* Co3NiSi4Ti4 in Pm: DFT (r2SCAN) ΔHf -0.79 eV per atom
* AgLuSn in P6_3mc: hybrid DFT (HSE06) (remark: doubtful: it includes the strain energy of another functional's geometry) ΔHf -0.59 eV per atom
* Ca5HfO8Sr in Immm: DFT (r2SCAN) ΔHf -3.36 eV per atom
* Ru4Cu3O12 in Im-3: DFT (PBEsol) ΔHf -0.92 eV per atom
* AlAu2Cu2In3Te8 in C2: vdW-DF3-opt2 (remark: doubtful: it includes the strain energy of another functional's geometry) ΔHf -0.18 eV per atom
* Pt2S3Se in Cm, atomically thin sheet, 1 layer: r2SCAN+D3(BJ) ΔHf -0.40 eV per atom
* Hf3S5Te in P31m, sheet, 1 layer: DFT (r2SCAN) (remark: doubtful: it includes the strain energy of another functional's geometry) ΔHf -1.68 eV per atom
* BaCa3Ru4O12 in Pm: SevenNet-0 (machine-learned potential) ΔHf -1.79 eV per atom
* Al2B5N7 in R3m: DFT (r2SCAN) ΔHf -1.08 eV per atom
* Cr3Ge2Mn5Si2W4 in Fmm2: MACE-MPA-0 (machine-learned potential) ΔHf -0.08 eV per atom
* Cr7FeMn3Si5 in R3m: MACE-MPA-0 (machine-learned potential) ΔHf -0.22 eV per atom
* Ga3Hf2Ni3Zr in Amm2: DFT (r2SCAN) ΔHf -0.69 eV per atom
* Ag2TcBr6 in R-3: DFT (r2SCAN) (remark: doubtful: it includes the strain energy of another functional's geometry) ΔHf -0.53 eV per atom
* NbTa7 in I4/mmm: MACE-MPA-0 (machine-learned potential) ΔHf 0.00 eV per atom
* Al2In4P3Sb3 in R3: DFT (PBEsol) ΔHf -0.11 eV per atom
* Mn2FeAs in F-43m: DFT-LDA (remark: doubtful: it includes the strain energy of another functional's geometry) ΔHf -0.10 eV per atom
* Br6Rb2Re in Fm-3m: PET-OMat-S (machine-learned potential) (remark: not the ground state) ΔHf -1.16 eV per atom
* Al4As6In4NP in I-42m: PET-OMat-S+D3(BJ) (machine-learned potential) ΔHf -0.24 eV per atom
* O4TaW in Cm, atomically thin sheet, 1 layer: DFT (r2SCAN) (remark: doubtful: it includes the strain energy of another functional's geometry) ΔHf -2.25 eV per atom
* MgCoO3 in R-3: WC (remark: doubtful: it includes the strain energy of another functional's geometry) ΔHf -1.76 eV per atom
* SiGe3C4 in Cm: PET-OMat-S (machine-learned potential) ΔHf 0.22 eV per atom
* Hf8Ti in P6/mmm: DFT (r2SCAN) ΔHf 0.07 eV per atom
* HLiO7SrTa2 in Ama2: hybrid DFT (HSE06) ΔHf -2.74 eV per atom
* Ba4Li3AgCu4As8 in I-42m: SevenNet-0 (machine-learned potential) ΔHf -0.68 eV per atom